First-principles data

## aqueous HF/H$_{3}$PO$_{4}$ etching of the B–O bond of BF$_{2}$-OSi(OH)$_{3}$ (borosilicate glass cluster model), 3 additional explicit water molecules, 1 M preassociated etchant, associative pathway
r²SCAN-D4/SMD//B3LYP-D4 results
remark: this method missed its lab check; in ωB97M-V/SMD it lies below a neighboring minimum, so is no barrier from that side
Gibbs activation energy ΔG‡ of TS1 measured from the separate reactants (2 H transfers with formation of the B-F bond, 25 °C): 7.6 kJ mol⁻¹
ΔG(separated reactants → TS2) at 25 °C (H transfer): -39.1 kJ mol⁻¹

## adsorbed Ag monomer on Al(111) stretched biaxially by 3%
RPBE results
remark: not checked against measurements
lowest-barrier direction's hop activation energy: 0.072 eV
activation barrier for atomic exchange between the adatom and the surface layer: 0.411 eV

## 4H-SiC(0001), with one OH on each top Si atom, ordered monolayer of the aminosilane C14H16F17NSi (O-H* + R-SiMe2(NMe2) → O-SiMe2R* + HNMe2, R = 1H,1H,2H,2H-perfluorodecyl), 3.05 molecules per nm², 1 per cell
optB88-vdW on rev-vdW-DF2 geometries results
remark: this kind of calculation missed its lab check; on the hexagonally stacked one of this polytype's two terraces; such changes were mostly too negative; the uncoated slab has two close forms, which differ in work function; the reference surface relaxed to a lower form
vacuum level shift ΔE$_{vac}$ on coating, excluding band bending: 0.97 eV

## alpha-Al$_{2}$O$_{3}$, $\mathrm{Hf_{Al}}$-$\mathrm{Ga_{Al}}$ associate, charge 0, spin 1/2, about C3 symmetry, nucleus: Al with 6 O at 1.80 to 2.00 Å, 2.91 Å from the atom with the most spin, mean of 3 alike
DD-PBE0 on HSE06 geometries results
remark: this charge is never the stable one; the isotropic part lacks core polarization
a$_{iso}$(²⁷Al): -3.21 MHz
²⁷Al anisotropic hyperfine constant b (A∥ = a + 2b): 0.52 MHz